compound	symmetry	case	theory	remark	electron effective mass [m0]	experiment
Y2O2Te	I4/mmm, No. 139	-	PBEsol	-	1.97	-
Tl3AsSe3	R3m, No. 160	fixed Tl3AsS3 cell	PBE	-	0.23	-
NaLiY2S4	P1	P1 order	r2SCAN	-	0.48	-
indium scandium oxide InScO3	R3c, No. 161	-	PBEsol	-	0.38	-
Ca2NF	P-3m1, No. 164	-	PBE	-	0.37	-
GeSb2S4	R3m, No. 160	-0.5% strain applied along the [0001] axis	r2SCAN+rVV10	doubtful: the gap is so narrow that the bands may be inverted	0.29	-
Sc2La2N3F3	Pm, No. 6	-	r2SCAN	-	0.95	-
strontium tin oxide SrSnO3	P4/mbm, No. 127	-	PBE	-	0.27	-
TiSiO4	Cmmm	-	PBEsol	-	0.82	-
W2Se3S	-	two-dimensional structure, uniaxial Δa/a0 = +1%, with a the shortest lattice vector	PBE	-	0.34	-
anhydrite (CaSO4)	Cmcm	-	r2SCAN+rVV10	-	0.52	-
BaPbZr2O6	I-42m	-	PBEsol	doubtful	0.47	-
RbCs3ClI3	R-3m, No. 166	-	PBEsol	-	0.35	-
SnSi5C6	C2, No. 5	10 GPa	LDA	-	0.29	-
gallium aluminum arsenide Ga5AlAs6	P3m1, No. 156	-1.6% strain applied along the [1-100] axis	PBE+D3(BJ)	doubtful: the gap is so narrow that the bands may be inverted	0.02	-
magnesium manganese selenide MgMnSe2	I41/amd, No. 141	-	PBE	-	0.27	-
HgCdMg3SSe4	Pm, No. 6	+2.4% biaxial strain parallel to (001), zero out-of-plane strain	PBEsol	-	0.09	-
CdInAlO4	R3m	-1% uniaxial strain along [0001]	PBE	doubtful: the differences between the cells may be largely numerical noise or rounding	0.21	-
orthorhombic tridymite (SiO2)	C2221	+3% uniaxial strain along [010]	revPBE	-	0.56	SiO2 (amorphous): electron mass = 0.5 m_e (film, tunnelling effective mass, thermally grown thin oxide, Fowler-Nordheim tunnelling)
cubic vacancy-ordered double perovskite SnRb2I6	-	+2.4% biaxial strain parallel to (001), zero out-of-plane strain	PBE	doubtful: the gap is so narrow that the bands may be inverted	0.27	-
hafnium zirconium titanium oxide Hf2ZrTiO8	P2, No. 3	+1.6% strain applied along the [001] axis	PBE	-	0.99	-
hafnium titanium oxide HfTiO4	Pc, No. 7	-	mBJ	-	2.24	-
TiFeBiPbO6	Imm2, No. 44	-	PBEsol	-	1.44	-
InGaAl4N6	P3m1	+2.4% biaxial strain in the (11-20) plane	PBEsol	-	0.26	-
tin lead oxide SnPbO2	Cmc21, No. 36	+4.5% biaxial strain parallel to (001), zero out-of-plane strain	rev-vdW-DF2	-	0.32	-
lanthanum yttrium niobium oxide LaYNb2O8	C2, No. 5	[100]–[010] shear strain: +4.5%	PBE	-	1.37	-
GeSi3O8	Immm	-	WC	-	0.42	-
YSc2GaN4	P4/mmm	-1.5% biaxial strain in the (001) plane	PBE	doubtful: the gap is so narrow that the bands may be inverted	0.19	-
SnGeO4	Pnc2, No. 30	+3% biaxial strain parallel to (001), zero out-of-plane strain	rev-vdW-DF2	-	0.13	-
magnesium cadmium oxide Mg3Cd2O5	I4/mmm, No. 139	(100) biaxial strain, ε = +2.4%	LAK	-	0.26	-
yttrium niobium oxide YNbO4	P-4m2, No. 115	12 GPa	PBEsol	doubtful	0.58	-
indium gallium aluminum nitride InGaAlN3	Cmc21, No. 36	-	PBE	-	0.18	-